monoclinic Ag6W3O8(TeO3)4 (space group C2/c, No. 15) by r2SCAN meta-GGA → formation energy -1.29 eV/atom
tetragonal CaMg6VO8 (space group P4/mmm, No. 123) by r²SCAN+U → electron density of states mass 0.37 m_e, effective density of conduction states at 300 K 5.6e+18 per cm³, distance to the next conduction band of its spin 1.08 eV, hole mass 2.9 m_e, hole density of states mass 4.4 m_e, effective density of valence states at 300 K 2.3e+20 per cm³